Computed values

Task: estimate the r2SCAN result for F on O's site in amorphous InGaZnO4 of low density (5.53 g/cm³) (charge +1, as a fluoride ion, with F bonded to Ga at 2.00 Å, In at 2.33 Å, In at 2.42 Å, In at 2.48 Å) (remark: a learned potential made the glass).
Answer: highest harmonic frequency from a partial Hessian of the defect atoms only 409 cm^-1 and Bader charge of that F -0.82 e